formula, symmetry, system, method, remark, result
hexagonal niobium disilicide (NbSi₂), P6₂22, Co(Si), r2SCAN, not checked against measurements, ΔEf relative to the most stable Co site (Nb-rich limit set by E_f = 0 for a native defect) 0.00 eV; ΔEf relative to the most stable Co site (Si-rich limit set by E_f = 0 for a native defect) 3.75 eV; ΔEf relative to the most stable Co site (midpoint chemical potentials) 0.35 eV
monoclinic CuAl, C2/m, "Co(Cu), Cu 2a site, β = 125°", PBEsol, not checked against measurements, ΔEf relative to the most stable Co site (Cu-rich limit set by E_f = 0 for a native defect) 0.25 eV; ΔEf relative to the most stable Co site (Al-rich limit set by E_f = 0 for a native defect) 0.25 eV; ΔEf relative to the most stable Co site (midpoint chemical potentials) 0.25 eV
tetragonal zirconium trialuminide (Al₃Zr), I4/mmm, "Co(Al), Al on 4e sites, Al3Zr prototype (D0_23)", r2SCAN, not checked against measurements, ΔEf relative to the most stable Co site (Al-rich limit set by E_f = 0 for a native defect) 1.20 eV; ΔEf relative to the most stable Co site (Zr-rich limit set by E_f = 0 for a native defect) 0.37 eV; ΔEf relative to the most stable Co site (midpoint chemical potentials) 0.37 eV